Q: What does PBE+D3(BJ) give for monoclinic W₂Nb₂S₅Te₂Se (Pm)?
A: The energy of mixing from Nb2W2S5Se3 and Nb2W2S5Te3 in the Pm structure is -2.000 meV/atom.

Q: What does PBEsol give for trigonal tantalum molybdenum nitride TaMoN₂ (P3)?
A: The density of states within about 0.4 eV of the Fermi level is 0.496 states/eV per atom.

Q: What does PBE give for the orthorhombic Nb₂AsP(010) surface (Imm2) (5.2 Å thin film)?
A: The work function is 4.39 eV.

Task: estimate the PBE result for tetragonal Nb₄ScLaK₂O₁₂ (I4/mmm) (remark: doubtful: the cell and its end members may not have kept one structure).
Answer: energy of mixing from KLaNb2O6 and KScNb2O6 in the P4/mmm structure -0.649 meV/atom

Task: estimate the PBE result for the (11-20) surface of HfZr (P-6m2) (8.0 Å film).
Answer: work function 3.15 eV

Q: What does PBEsol give for bcc In?
A: The density of states within about 0.2 eV of the Fermi level is 0.471 states/eV per atom and the mean Fermi velocity is 14.88 10⁵ m/s.

Task: estimate the PBEsol result for the rhombohedral mercury zinc telluride HgZnTe₂(11-20) surface (R3m) (8.9 Å thin film).
Answer: mean distance to the nearest neighbour 2.645 Å, distance between the film's outermost nuclei 7.497 Å and shortest distance between two atoms 2.589 Å

Task: estimate the AM05 result for cubic Al₃BP₄ (P-43m).
Answer: volume 18.2 Å³ per atom

Q: What does HSE06@PBE give for the trigonal Sn₂GeSeTe₂(11-20) surface (P3m1) (4.3 Å thin film)?
A: The calculated band gap is 1.36 eV.

Task: estimate the r2SCAN result for Ge2Si4C (Cm).
Answer: density of states within about 0.4 eV of the Fermi level 0.045 states/eV per atom

Q: What does PBE+D3(BJ) give for a V_{Se}⁰ center (site 4 of 6) in trigonal hafnium tin platinum selenide HfSnPtSe₆ (P3m1) (36-atom supercell)?
A: The mean outward shift of the defect site's first shell of neighbours is 0.068 Å and the largest shift of a host atom is 0.068 Å.

Task: estimate the r2SCAN result for the (001) surface of PdSe2 (Pa-3) (6.3 Å film).
Answer: surface energy 0.23 J/m²

Q: What does PBEsol give for rhombohedral Al₃In₂As₄Sb (R3m)?
A: The lattice constant a is 4.202 Å and the lattice constant c is 51.38 Å.

Q: What does PBEsol give for the tetragonal Pb₃S₂Se(110) surface (I4/mmm) (9.0 Å thin film)?
A: The calculated smallest direct gap is 0.798 eV.

Task: estimate the MACE-MPA-0 (machine-learned potential) result for the trigonal magnesium zinc oxide MgZnO₂(11-20) surface (P3m1) (6.6 Å thin film).
Answer: surface energy 1.13 J/m²

Q: What does PBE give for the (010) surface of AgCuS (Pnma) (7.9 Å film) (remark: doubtful: it includes the strain energy of another functional's geometry)?
A: The surface energy is 0.22 J/m².

Task: estimate the PW91 result for the δ-WN(11-20) surface (10.0 Å thin film) (remark: doubtful: it includes the strain energy of another functional's geometry).
Answer: surface energy 1.63 J/m²

Q: What does r2SCAN give for HfZrTi6N8 (P2/m)?
A: The formation energy is -1.95 eV per atom.

Q: What does WC give for a Cu_{Cd} center in trigonal cadmium zinc sulfide CdZn₂S₃ (P3m1) (substitution level 1/4) (remark: doubtful: the moment doesn't fit the electron count, so bands are partly filled on this k-mesh)?
A: The net spin moment of the cell is 0.556 μB and the largest spin moment on one atom is 0.180 μB.

Task: estimate the PBE result for a V_{W}⁰ center in hexagonal W-Rh compound WRh₃ (P6₃/mmc) (+1% biaxial strain in the (0001) plane, 24-atom supercell).
Answer: mean outward shift of the defect site's first shell of neighbours 0.007 Å and largest shift of a host atom 0.048 Å

Q: What does EAM (force field) give for the (110) surface of L10 NiCu (P4/mmm) (7.0 Å film)?
A: The surface energy is 1.68 J/m².

Q: What does HSE06 give for a neutral As vacancy (site 4 of 5) in Al6PAs5 (P3m1) (48-atom cell)?
A: The calculated widest gap near the Fermi level is 0.512 eV and the calculated gap between filled and empty levels is 0.000 eV.

Q: What does PBE+D3(BJ) give for As2Se3 (C2/m)?
A: The mean spacing of the layers is 6.586 Å.

Q: What does LDA give for hexagonal sodium tin phosphide NaSnP (P6₃mc)?
A: The volume is 24.2 Å³ per atom.